{"compound": "w-AlN", "system": "pair made of a nitrogen-site vacancy and a hafnium-for-aluminum substitution, charge 0, spin 1, about Cs symmetry, nucleus: Al with 3 N at 1.90 to 1.92 Å, 2.92 Å from the atom with the most spin, mean of 2 alike", "method": "r2SCAN on HSE06 geometries", "remark": "the isotropic part lacks core polarization", "isotropic ²⁷Al hyperfine coupling a [MHz]": 100, "axial ²⁷Al hyperfine coupling b (A∥ = a + 2b) [MHz]": 8.64}
{"compound": "fluorinated wz-ZnO(101̄0), 11.9 F nm⁻²", "system": "ligand transfer F* + SiHCl3 → Cl* + SiHFCl2, which hands Cl to a top Zn atom (originally bonded to 4 F and 1 O), 1.34 nm² surface cell", "method": "rev-vdW-DF2//r2SCAN+rVV10", "remark": "r2SCAN+rVV10 missed its lab check on barriers; a higher saddle may lie on the way; the by-product is still bonded; the saddle covers only a later part of the step; the saddle covers only part of the step; the surface is metastable, as it has a lower form", "reverse barrier (from the adsorbed products) [eV]": 0.09}
{"compound": "ligand-transfer intermediate in the gas-phase reaction RuHCl(CO)₃ + BH₃ → RuH₂(CO)₃ + BH₂Cl", "system": "singlet, with both the reactant and the product bonds", "method": "r2SCAN-D4//ωB97X-D3(BJ)", "remark": "not checked against measurements", "enthalpy at 298 K relative to the separated reactants [kJ/mol]": -154.3}
{"compound": "amorphous SiO2 of low density", "system": "one NO molecule", "method": "rev-vdW-DF2 on r2SCAN+rVV10 geometries", "remark": "not checked against measurements; the glass is a bond-switching model; the search can miss sites where the gas takes an electron or reacts; in some cells what the saddle joins is unconfirmed, or the top is approximate, as no saddle converged", "barrier to permeation (highest point of the easiest path through the glass, relative to the free gas, median over 5 cells) [eV]": -0.14, "barrier to diffusion (highest point of the easiest path through the glass, relative to the lowest site, median over 5 cells) [eV]": 0.15}
{"compound": "amorphous ternary oxide containing gallium and zinc in a mole ratio of 1 to 1", "system": "Ga atom (bonded to 4 O at 1.84 to 1.86 Å), undefected host, quenched structure no. 6", "method": "r²SCAN", "remark": "such values missed their lab check; a learned potential made the glass", "quadrupole coupling C_Q of ⁷¹Ga [MHz]": 13.1, "field-gradient asymmetry η": 0.45}
{"compound": "amorphous In-Zn oxide (In:Zn = 1:3)", "system": "Zn atom (bonded to 3 O and 1 H; to 5 O without the defect; 1.74 Å from the defect) at an O vacancy with one H 3.5 Å away (charge -1; as H on metal; the missing O was bonded to 1 In and 3 Zn; the metals nearest to the vacant site are Zn at 1.5 Å, Zn at 2.0 Å, Zn at 2.1 Å, In at 2.1 Å and In at 3.5 Å)", "method": "HSE06 on r2SCAN geometries", "remark": "such values missed their lab check; a learned potential made the glass; it may ionize in a larger cell; metals trap two of the electrons, and in HSE06 such forms are almost never as stable as charge +1", "quadrupole coupling C_Q of ⁶⁷Zn [MHz]": -16.0}
{"compound": "IrF(ads) on (Al,Ir)-terminated IrAl(110) with preadsorbed Al (15.6 nm⁻²)", "system": "surface cell area 1.02 nm²", "method": "rev-vdW-DF2", "remark": "this method missed its lab check on clean surfaces", "formation energy (against Ir(s), HF(g) and H2(g)) [eV]": -0.80, "change in adsorption energy from the clean surface (positive if weaker) [eV]": -1.68}
{"compound": "NbC", "space_group": "Fm-3m", "system": "Ge on Nb's site, rich limits set by the pure elements or spontaneous vacancies, ignoring other compounds", "method": "r²SCAN", "remark": "not checked against measurements", "solution energy (Nb-rich, Ge from bulk Ge) [eV]": 3.47, "solution energy (C-rich, Ge from bulk Ge) [eV]": 3.41}
{"compound": "adsorbate-free Ru(0001)", "system": "gain peak (mostly the symmetric C-H stretch of CH3 bonded to C) in the infrared difference spectrum (after less before, reacting groups only, field normal to the surface, 20 cm-1 line width) of the step AlMe2(OiPr) → AlMe(OiPr)* + Me*, cell area 1.0 nm²", "method": "r2SCAN+rVV10", "remark": "such values missed their lab check in r2SCAN+rVV10; the product may have lower forms", "harmonic wavenumber [cm-1]": 3020}
{"compound": "Ag adatom/4H-SiC(0001):H (one H on each outermost Si)", "method": "r2SCAN+rVV10", "distance to the nearest H atom (at the easiest hop's saddle) [Å]": 2.15, "height above the clean surface's outermost atom (at the easiest hop's saddle) [Å]": 1.54, "Bader charge (at the easiest hop's saddle) [e]": 0.00, "magnitude of its Hirshfeld spin moment (at the easiest hop's saddle) [μB]": 0.77}
{"compound": "C on Ga's site with added H near the interface of Al2O3 on GaN(0001)", "system": "distance from interface 1 3.3 Å, within GaN, (0001) Ga-face in contact with Al₂O₃", "method": "r²SCAN", "remark": "one site in one model; a metastable level in HSE06; the passivant doesn't stay bonded at the defect; includes a wider rearrangement of the stack; involves a charge at which the stack's own anions bond to each other; the same calculation in HSE06 missed its lab check", "transition level above valence band of GaN (+4/+3) [eV]": 1.06}
{"compound": "cubic Sc₂O₃", "system": "diffusion of interstitial manganese, path: the lowest for long-range travel, charge +3", "method": "r²SCAN", "remark": "a rival form or path lies close; the supercell may bias an open shell's anisotropy; not checked against measurements", "migration barrier at a hydrostatic volume change of -1.5% [eV]": 1.031, "migration barrier at a hydrostatic volume change of +1.5% [eV]": 0.851, "migration barrier at -2% biaxial strain in the (001) plane in the most favourable orientation [eV]": 1.071, "migration barrier at +2% biaxial strain in the (001) plane in the most favourable orientation [eV]": 0.586, "migration barrier at -1% strain under uniaxial stress along [110] in the most favourable orientation [eV]": 0.951, "migration barrier at +1% strain under uniaxial stress along [110] in the most favourable orientation [eV]": 0.797}